When the (110) surface of VPtSi in F-43m (10.3 Å film) is calculated with SevenNet-l3i5 (machine-learned potential), the specific surface energy is 1.41 J m-2.
We ran DFT (r2SCAN) on the (001) surface plane of B1 PbS (6.0 Å film) and found that its specific surface energy is 0.14 J m-2.
We ran DFT (PBE) on the (11-20) surface of TiTaSi2 in P-6m2 (8.7 Å film) and found that its electronic DOS in a window of about ±0.2 eV centered on the Fermi energy is 0.644 states/eV per atom.
When neutral gallium on the arsenic site (site 1 of 2) in Ga3P2As in Cm, No. 8 (36-atom cell, from the pure elements) is calculated with DFT (r2SCAN), the formation enthalpy is 2.57 eV.
We ran PW91 on bismuth on the lead site in a sheet of PbFI (under +1.5% of biaxial strain in its plane, 1 in 8) (remark: doubtful) and found that its electron affinity is 4.58 eV.
We ran PBE+D4 on a two-dimensional structure of tetragonal AgI (2 layers) and found that its computed band gap is 1.66 eV. When bulk AgI (phase not stated) is measured, the band gap is 2.9 eV (298 K, direct).
We ran PET-OMat-S (machine-learned potential) on TiWSi4 in F222 and found that its ΔH_f is -0.45 eV atom⁻¹.
When a neutral missing zirconium atom in zirconium silicide (ZrSi2) in Cmcm, No. 63 (30-atom cell) is calculated with DFT (r2SCAN), the electronic DOS in a window of about ±0.4 eV centered on the Fermi energy is 0.228 states/eV per atom.
When As substituting for S (site 1 of 3) in Cd2SSe in P1 (1 in 6) is calculated with DFT (PBEsol), the substitution energy E_sub is 2.16 eV.
We ran HSE06@PBE on the (110) surface plane of 3C-SiC in F-43m, No. 216 (6.2 Å film, hydrogen-capped) and found that its electron affinity is 2.34 eV.
When a two-dimensional structure of GeSb2STe3 in R3m, No. 160 (1 layer) is calculated with DFT (LDA) (remark: doubtful), the electron affinity is 5.07 eV.
We ran DFT (PBEsol) on the (101) surface plane of copper oxide (CuO) in P4_2/mmc, No. 131 (5.0 Å film) and found that its workfunction is 5.63 eV. When CuO (tenorite, C2/c) is measured, the work function is 5.3 eV.
When the (010) surface plane of titanium molybdenum cobalt silicide (TiMoCo2Si2) in Pmc2_1, No. 26 (13.8 Å film) is calculated with PET-OMat-S (machine-learned potential), the specific surface energy is 2.66 J m-2.
We ran vdW-DF2 on a neutral missing nitrogen atom in TaZrCN in R3m, No. 160 (28-atom cell, from the pure elements) (remark: doubtful: it includes the strain energy of another functional's geometry) and found that its formation enthalpy is 2.67 eV.
When the (11-20) surface plane of CdHgSeTe in R3m, No. 160 (4.6 Å film) is calculated with hybrid DFT (HSE06), the computed smallest direct gap is 2.311 eV.
We ran PET-OMat-S (machine-learned potential) on NbCrAlC in P-6m2 and found that its wavenumber of the lowest-lying optical phonon at the Brillouin zone centre (negative if imaginary) is 84.96 cm⁻¹.
We ran DFT (PBE) on zinc tin oxide (ZnSnO3) in R32, No. 155 and found that its harmonic average of the effective mass of holes over crystal directions is 1.716 m₀, its polycrystalline shear modulus in the Voigt-Reuss-Hill approximation is 50.48 GPa, its isotropic Young's modulus in the Voigt–Reuss–Hill (VRH) scheme is 136.3 GPa, its elastic stiffness c11 is 246.8 GPa, its elastic stiffness c12 is 136.4 GPa and its elastic stiffness c13 is 93.97 GPa.
We ran DFT (PBEsol) on a neutral O vacancy in alpha-quartz SiO2 in P3221 (27-atom cell, O-rich) and found that its formation enthalpy is 5.41 eV.
We ran DFT (PBEsol) on Nb2Ta4AsPC4 in Cm, No. 8 and found that its ΔH_f is -0.20 eV atom⁻¹.
When the (0001) surface of hexagonal Na3Sb in P63/mmc (14.2 Å film) is calculated with hybrid DFT (HSE06), the ionization potential (IP) is 3.16 eV. Experiment gives Na3Sb (P63/mmc) an ionisation energy of 3.1 eV (film, effective photoemission threshold of photocathode).
When iron on the zinc site (next to 2 S and 2 Se) in Zn3Mg3S2Se4 in P-4m2, No. 115 (16.7% Fe) is calculated with DFT (PBEsol), the net spin magnetic moment per cell is 4 μ_B and the max. atomic spin moment m_s is 3.222 μ_B.
When the (11-20) surface plane of AlInPAs in R3m, No. 160 (10.1 Å film) is calculated with DFT (r2SCAN) (remark: doubtful: it includes the strain energy of another functional's geometry), the specific surface energy is 0.66 J m-2.
We ran DFT (PBE) on silver on the nickel site in yttrium nickel silicide (YNi2Si2) in I4/mmm, No. 139 (1 in 10) and found that its unit-cell parameter a is 3.999 angstrom, its c-axis lattice parameter is 9.628 angstrom, its average distance from the dopant site to its 4 nearest neighbors is 2.474 angstrom and its ΔV/V (per-atom volumes) is 2.265 %.
When the (001) surface plane of B1 HfN (6.7 Å film) is calculated with WC (remark: doubtful: it includes the strain energy of another functional's geometry), the specific surface energy is 1.63 J m-2.
When nitrogen on the oxygen site (next to 4 Pb) in lead tin oxide (PbSnO2) in P4/nmm, No. 129 (under +1.6% of biaxial strain in the (001) plane, 25% N) is calculated with DFT (r2SCAN), the computed largest eigenvalue gap in the neighborhood of the Fermi level is 0.375 eV and the computed energy gap between occupied and unoccupied states is 0.000 eV.
When the (11-20) surface of Al5P3As2 in R3m (7.9 Å film) is calculated with DFT (PBEsol), the ionization potential (IP) is 5.59 eV.
We ran DFT (LDA) on potassium lanthanum titanium oxide (KLaTi2O6) in I-42m, No. 121 and found that its ΔH_f is -3.38 eV atom⁻¹.
When Ga3AlTeSeS2 in P1, No. 1 is calculated with DFT (PBEsol), the mass density is 4.109 g/cm3, the mean nearest-neighbor separation is 2.371 angstrom, the unit-cell parameter a is 6.933 angstrom, the cell length b is 6.938 angstrom, the c-axis lattice parameter is 10.03 angstrom and the average distance between Al and its 4 nearest neighbours is 2.410 angstrom.
We ran DFT (PBE) on ScBaGeSi in Amm2, No. 38 and found that its electronic DOS in a window of about ±0.2 eV centered on the Fermi energy is 0.778 states/eV per atom and its ⟨v_F⟩ is 2.707 10⁵ m/s.
We ran AM05 on yttrium aluminum tin germanide (Y2AlSnGe2) in C2/m, No. 12 (remark: doubtful: it includes the strain energy of another functional's geometry) and found that its ΔH_f is -0.64 eV atom⁻¹.
When rock-salt VC in Fm-3m is calculated with DFT (r2SCAN), the electronic DOS in a window of about ±0.4 eV centered on the Fermi energy is 0.536 states/eV per atom.
When tungsten chromium oxide (W3CrO12) in Pmm2, No. 25 is calculated with PET-MAD-S 1.6 (machine-learned potential), the V/N is 13.6 Å³/atom.